Simulation summary

silicon substituting for aluminum at the 180-degree domain wall on (10-10) in wurtzite AlN (IDB* (zigzag), biaxial (0001) strain of +4%, defect charge state +1, areal density on the wall 1/(94 Å²)) was studied in PBEsol on r2SCAN+rVV10 geometries (remark: not checked against measurements; uncorrected for its images' field, which can attract the wall), where its binding energy of the defect to the domain wall, positive for attraction equals 0.061 eV and its abs(E_domain 1 − E_domain 2) of the defect equals 0.000 eV.

Within PBEsol on r2SCAN+rVV10 geometries, yttrium substituting for aluminum at the 180-degree domain wall on (21-30) in wurtzite AlN (IDB* with kinks every 2½ cells, wall stepping by motion of these kinks, +4% biaxial strain perpendicular to the polar axis, charge state 0, one defect per 83 Å² of wall area) (remark: not checked against measurements) is found to have a binding energy of the defect to the domain wall, positive for attraction of 0.190 eV and an abs(E_domain 1 − E_domain 2) of the defect of 0.001 eV.

Within r2SCAN+rVV10, Mg_Al–V_N pair at the 180° (10-10) DW in wurtzite-phase AlN (zigzag IDB*, q = +2, defect sites (0.333, 0.667, 0) and (0.333, 0.667, -0.5) in the nonpolar parent cell, 1 defect per 93 Å²) (remark: not checked against measurements; uncorrected for its images' field, which can attract the wall) is found to have a binding energy of the defect to the domain wall, positive for attraction of 0.488 eV and an abs(E_domain 1 − E_domain 2) of the defect of 0.238 eV.

neodymium substituting for aluminum at the 180-degree domain wall on (11-20) in wurtzite AlN (armchair polarity inversion boundary, 0 charge state, one defect for every 107 Å² of boundary) was studied in PBEsol on r2SCAN+rVV10 geometries (remark: not checked against measurements), where its binding energy of the defect to the domain wall, positive for attraction equals 0.035 eV and its abs(E_domain 1 − E_domain 2) of the defect equals 0.000 eV.